DFT (r2SCAN) run on ordered PbGe₀.₈Sn₀.₂ [#44] finished: heat of formation = 0.20 eV atom⁻¹
DFT-PBEsol run on La3CuGeS7 [P63] finished: heat of formation = -1.62 eV atom⁻¹
TM run on Mg2Zn3Se3Te2 [R3m] (remark: doubtful: it includes the strain energy of another functional's geometry) finished: heat of formation = -0.69 eV atom⁻¹
DFT-PBEsol run on Mg₄Sb₂N [#139] finished: heat of formation = -0.53 eV atom⁻¹
optPBE-vdW run on SnAuSb [#215] finished: heat of formation = -0.02 eV atom⁻¹
DFT (LDA) run on Ru₃MoTi₄ [#123] (remark: doubtful: it includes the strain energy of another functional's geometry) finished: heat of formation = -0.56 eV atom⁻¹
DFT-PBEsol run on Pb₂In₄AgLiSr₂ [#38] finished: heat of formation = -0.34 eV atom⁻¹
hybrid DFT (HSE06) run on Ni₃Pt₂CoSi₆ [#99] (remark: doubtful: it includes the strain energy of another functional's geometry) finished: heat of formation = -0.50 eV atom⁻¹
DFT-PBEsol run on LiKTeBr₄Cl₂ [#5] finished: heat of formation = -1.16 eV atom⁻¹
revTPSS run on AuRhTa [#107] (remark: doubtful: it includes the strain energy of another functional's geometry) finished: heat of formation = -0.34 eV atom⁻¹
DFT (r2SCAN) run on ordered ScZn₂.₅Cd₀.₅ [#38] finished: heat of formation = -0.29 eV atom⁻¹
vdW-DF2 run on RhNaRbF₆ [#149] finished: heat of formation = -2.43 eV atom⁻¹
DFT-PBEsol run on LaGaSn [P6/mmm] finished: heat of formation = -0.58 eV atom⁻¹
AM05 run on LaIn2BiSe4 [P2/m] (remark: doubtful: it includes the strain energy of another functional's geometry) finished: heat of formation = -0.86 eV atom⁻¹
DFT (r2SCAN) run on Pb3SnCd2S6 [P-3m1] finished: heat of formation = -0.63 eV atom⁻¹
r2SCAN+rVV10 run on ordered Mg₀.₅Hg₀.₅S₀.₇₅Te₀.₂₅ [#47] (remark: doubtful: it includes the strain energy of another functional's geometry) finished: heat of formation = -0.74 eV atom⁻¹
PET-OMat-S (machine-learned potential) run on Mg₄Hg₃S₃Te₄ [#160] finished: heat of formation = -0.66 eV atom⁻¹
DFT-PBEsol run on Ga₂In₂NSb₃ [#166] finished: heat of formation = 0.20 eV atom⁻¹
WC run on ordered Mg₀.₄Cd₀.₂Zn₀.₄Se [#119] finished: heat of formation = -0.84 eV atom⁻¹
DFT (r2SCAN) run on Sc5PtAg4 [P4/mmm] finished: heat of formation = -0.50 eV atom⁻¹
RPA@r2SCAN run on MnNa₂F₆ [#162], ferromagnetic finished: heat of formation = -2.74 eV atom⁻¹
SevenNet-l3i5 (machine-learned potential) run on Ag₂SrSe₂ [#15] finished: heat of formation = -0.85 eV atom⁻¹
OFR2 run on Nb5RuGe2 [P-4m2] (remark: doubtful: it includes the strain energy of another functional's geometry) finished: heat of formation = -0.39 eV atom⁻¹
BLYP+D3(BJ) run on Mg5S2SeTe2 [Cm] finished: heat of formation = -1.37 eV atom⁻¹